Compound & Space group & Case & Method & Remark & Result \\
\hline
clean (110)-oriented RuAl surface & - & surface Ru atom (bonded to 6 Al and 4 Ru, and to O of the adsorbate; level with the adsorbate-free surface's top heavy atom; one of 2 alike) beside reacted RuO4 (split into O2Ru (on Al and Ru) and 2 × O (on Al and Ru)), coverage = 1.00/nm2 & r2SCAN ΔSCF on r2SCAN+rVV10 geometries & its lab check passed, but had no case like this; its calibration, in a metal, may not carry over; other products may be lower & Ru 3d5/2 BE (vs. E$_{F}$, one-point calibration to experiment) 279.00 eV \\
bare Si(100), with buckled dimers (p(2×2)) & - & reaction N2H4 → NHNH2* + H* (dissociative adsorption), 1.18 nm² surface cell & r2SCAN+rVV10 & - & length of the newly formed H–Si bond in the product 1.49 Å; length of the newly formed N–Si bond in the product 1.73 Å \\
amorphous Ta$_{2}$O$_{5}$ with 4.7 OH/nm² & - & reaction AcOH* → AcOH at a full inhibitor layer of acetic acid (bound by AcOH + OH* → C2H3O2* + H2O; 3.9 per nm²), 1.27 nm² surface unit cell & rev-vdW-DF2//r2SCAN+rVV10 & r2SCAN+rVV10 missed its lab check on layers' densities and losses; one patch of a glass that a learned potential made; the slab has a lower form & energy of reaction to the adsorbed products 0.33 eV; reaction energy after desorption of the gaseous product 0.78 eV; energy required to desorb the gaseous product 0.46 eV \\
Al$_{3}$O$_{3}$N in the amorphous state & - & reaction Al-O + H2O → Al-OH + H-O of one molecule with one Al-O bond, at one 1.79 Å bond picked as typical, with the attacked Al bonded to 2 O and 2 N, and the leaving O to 3 Al at angles of 89° and 131° to the bond, with the molecule beside it, before it reacts & r2SCAN+rVV10 & a learned potential made the glass; other bonds change too & distance between the attacked Al and the leaving O 1.79 Å; Al···O separation of the attacked centre and the guest molecule's O 2.76 Å; O(molecule)–H(transferred) distance 1.02 Å; distance d(O–H) between the leaving and transferred atoms 2.83 Å \\
beta-Si$_{3}$N$_{4}$ & - & B–P complex (BSi–PSi), q = -1, S = 1/2, approximately C1 symmetry & PBEsol on HSE06 geometries & this charge is never the stable one & net spin magnetization summed over all B sites 0.05 electrons; net spin magnetization summed over all N sites 0.38 electrons; net spin magnetization summed over all P sites 0.33 electrons; net spin magnetization summed over all Si sites 0.24 electrons \\
gas-phase reaction Mn(MeCp)(CO)3 + H2O → Mn(OH)(CO)3 + MeCpH & - & - & PBE0-D3(BJ) & not checked against measurements & reaction enthalpy at 298 K 202.9 kJ/mol; molar reaction entropy Δ_rS_m at 298 K and 1 bar 61 J/(mol K) \\
a single Co adatom on one layer of pseudomorphic Nb on Ta(110) & - & - & r2SCAN+rVV10 & functionals disagree on its spin; the added element's arrangement is assumed & shortest distance to an Nb atom at the most stable adsorption site 2.46 Å; z$_{ad}$ − z$_{top}$(clean) at the lowest-energy site 1.76 Å; Bader charge in the most favourable adsorption site -0.52 e; abs(m$_{s}$) of the adatom from Hirshfeld partitioning, lowest-energy adsorption site 1.76 Bohr magnetons \\
the gas-phase dissociation IrO2H → IrO2 + H & - & - & B2GP-PLYP-D3(BJ)//ωB97X-D3(BJ) & not checked against measurements & bond dissociation energy (BDE) at 0 K 3.48 eV \\
gaseous IrH(PF3)3 & - & name: hydridotris(trifluorophosphine)iridium & ωB97M-V//ωB97X-D3(BJ) & - & P 3p component of the MO hosting the attached electron after geometry relaxation of the anion 32 %; Ir 5d component of the MO hosting the attached electron after geometry relaxation of the anion 22 %; H 1s component of the MO hosting the attached electron after geometry relaxation of the anion 20 %; F 2p component of the MO hosting the attached electron after geometry relaxation of the anion 6 %; Ir 6s component of the MO hosting the attached electron after geometry relaxation of the anion 5 %; portion of the geometry-optimised anion's extra-electron orbital falling outside the shells occupied in the free atoms 12 % \\
zinc blende InP & - & Ti interstitial defect (Ti$_\text{i}$) & r2SCAN+rVV10 & the spin is unsure; a lower state may be missing & number of unpaired electrons in the +3 charge state 1; number of unpaired electrons in the +2 charge state 2; number of unpaired electrons in the +1 charge state 3; Ti local moment for q = +3 (PAW sphere) 0.71 Bohr magnetons; Ti local moment for q = +2 (PAW sphere) 1.24 Bohr magnetons; Ti local moment for q = +1 (PAW sphere) 1.88 Bohr magnetons \\
Ru (0001), bare & - & bis(ethylcyclopentadienyl)ruthenium adsorbed on a full inhibitor layer of 1-hexyne (bound by BuCCH → C6H9* + ½ H2; 6.3 per nm²), less one molecule per cell,, 1.57 nm² surface unit cell & optB88-vdW//r2SCAN+rVV10 & not checked against measurements & adsorption energy for molecular (undissociated) adsorption, negative if favourable -0.82 eV \\
Ti$_{3}$Al & No. 194 & randomly located titanium vacancy defects (V_Ti), concentration 8% on the titanium sublattice, 6.2 per 100 sites overall, frozen ions, orientationally averaged & r2SCAN + Kubo-Greenwood on PBEsol geometries & not checked against measurements; unreliable and perhaps mostly an artifact, as the method gives even the perfect crystal a sizable resistivity; the host has few or slow carriers, so it may be off severalfold & ρ$_{0}$ 191 uOhm cm; ρ$_{res}$/c (c = defect concentration) 31 μΩ cm per % of sites \\
ionization equilibrium [MoO$_{3}$(C$_{2}$H$_{4}$NO$_{2}$)(H$_{2}$O)]⁻ ⇌ H⁺ + [MoO$_{3}$(C$_{2}$H$_{4}$NO$_{2}$)(OH)]²⁻ in water & - & ligand, in any protonation state: glycinate & r2SCAN-D4/SMD//B3LYP-D4 with no outer waters and a literature proton hydration energy & the same calculation in ωB97M-V/SMD missed its lab check; the method's mean absolute error on like measurements is 4.0 log units & −log₁₀ K$_{a}$ (T = 25 °C) 11.8 \\
5-layer stack of GaS in AbbA BccB AbbA BccB AbbA stacking & - & site order: bottom to top, uppercase = anion & rev-vdW-DF2 & not checked against measurements & atom-averaged electrostatic potential of layer 2 minus that of layer 1 (counting from the bottom) -9.6 mV; atom-averaged electrostatic potential of layer 3 minus that of layer 2 (counting from the bottom) 16.1 mV; atom-averaged electrostatic potential of layer 4 minus that of layer 3 (counting from the bottom) -16.1 mV; atom-averaged electrostatic potential of layer 5 minus that of layer 4 (counting from the bottom) 9.6 mV \\
N_O defect in amorphous InGaZnO$_{4}$ & - & O site, original bond lengths 1.83 Å (Ga), 1.93 Å (Zn), 1.96 Å (Zn) & r²SCAN & a learned potential made the glass; not checked against measurements, and a related check on crystals missed; a single hole may be bound too weakly; one site in one model; includes a lasting rearrangement of the glass & effective U of the defect 0.92 eV \\
bare (110)-oriented tungsten surface & - & O atom (bonded to H and C, and to W of the surface; donating an H bond to O) of intact adsorbed hexafluoroacetylacetone (enol), coverage = 0.88/nm2 & r2SCAN on r2SCAN+rVV10 geometries & - & Bader atomic charge q(O) in the electronic ground state -1.21 e; net Bader charge of the core-ionized oxygen atom, core-hole charge included -0.79 e; increase in the adsorbate's Bader electron population with the core hole (an overestimate of the charge transfer) 0.63 \\
methylated amorphous SiO2 (a model of SiOCH), with 2.8 Si-CH3 and 1.4 OH per nm² & - & reaction Ru(tmm)(CO)3 → Ru(tmm)(CO)2* + CO (Ru(tmm)(CO)3 = tricarbonyl(trimethylenemethane)ruthenium) at a full inhibitor layer of 1,3-dimethylimidazol-2-ylidene (bound by IMe + H* → C5H9N2*; 0.7 per nm²), 1.45 nm² cell, gas at 10 Pa & transition-state theory on r2SCAN+rVV10 & not checked against measurements; an unconfirmed saddle; one patch of a glass that a learned potential made; the slab may have a lower form; with estimated vibrations & activation energy of the reaction from the adsorbed state, from the local Arrhenius slope at 250 °C 1.66 eV; base-10 logarithm of the Arrhenius A factor for reaction from the adsorbed precursor state in s⁻¹ at 250 °C 13.1; log10[k(250 °C)/s⁻¹] for the adsorbed precursor state reacting -2.9; log10 of the reverse rate constant in s⁻¹ at 250 °C 9.2; log10 of the reactive sticking coefficient at 250 °C -16.2 \\
alpha-Al$_{2}$O$_{3}$ & No. 167 & Re incorporated on the Al sublattice (ReAl) & HSE & - & nearest-neighbour Re–O distance, charge state -2 2.14 Å; rhenium displacement from the lattice site in the -2 charge state 0.15 Å \\
free-standing (001) slab of polar orthorhombic (Pca21) HfO$_{2}$ with 8 cation layers & - & polar along c, unpassivated, lateral cell optimized, areas and face polarities as cut & r2SCAN+rVV10 & not checked against measurements; the film left that phase as it relaxed, and what it became depends on the search & slab energy in excess of the bulk crystal divided by the total area of both surfaces 1.683 J/m²; E − E(bulk monoclinic P21/c) 388.8 meV per cation; E$_{vac}$(P+ face) − E$_{vac}$(P− face) 0.00 eV \\
vapor-phase elimination of atomic Cl from GeCl$_{2}$(NH$_{3}$) to give GeCl(NH$_{3}$) & - & - & B2GP-PLYP-D3(BJ)//ωB97X-D3(BJ) & not checked against measurements & bond dissociation energy (BDE) at 0 K 4.13 eV \\
reaction Ir(Me-amd)(CO)2(g) + 1/4 O2(g) → Ir(s) + CH3NC(CH3)NCH2(g) + 2 CO(g) + 1/2 H2O(g) & - & Me-amd: N,N'-dimethylacetamidinate & optB88-vdW//rev-vdW-DF2 & this method missed its lab check, putting depositions too far uphill & ΔE$_{rxn}$ (electronic) 1.36 eV; Δ$_{r}$G at 200 °C, p$_{i}$ = 1 bar for every gas -0.34 eV; Δ$_{r}$G at 300 °C, p$_{i}$ = 1 bar for every gas -0.66 eV; Δ$_{r}$G at 400 °C, p$_{i}$ = 1 bar for every gas -0.97 eV \\
initially clean Cu(111) after adsorption of 4.6 Cl atoms per nm² & - & surface unit cell of 0.66 nm² & r2SCAN+rVV10 & - & average net charge from Bader analysis per added Cl atom in the fcc hollow position, coordinated by 3 Cu -0.53 e; mean Cl–Cu bond distance for Cl adsorbed in an fcc hollow and coordinated to 3 Cu 2.358 Å \\
CH$_{3}$OH(a) → CH$_{3}$O(a) + H(a) on the Rh(111) facet & - & - & rev-vdW-DF2 & this method missed its lab check & activation energy (E$_{a}$) relative to the adsorbed reactant state 0.81 eV; transition-state energy relative to the gas-phase reactant 0.15 eV \\
w-AlN:Gd with Gd at 25% of cation sites & - & stress-free, Al$_{36}$Gd$_{12}$N$_{48}$ SQS supercell, one configuration, monodomain & r²SCAN & not checked against measurements & piezoelectric tensor component e$_{33}$ 1.64 C/m²; piezoelectric tensor component e$_{31}$ -0.69 C/m²; piezoelectric tensor component e$_{15}$ -0.42 C/m²; e31,f -1.38 C/m² \\